When VZnAl4 (space group P6322, no. 182) is calculated with DFT-PBE, the calculated k-mesh bandgap (can be wider than the actual bandgap, values under 0.1 eV given as 0) is 0.00 eV.
We ran MACE-MPA-0 (machine-learned potential) on Hf2VN3 (space group P-3m1, no. 164) and found that its bulk modulus B_0 is 264 GPa.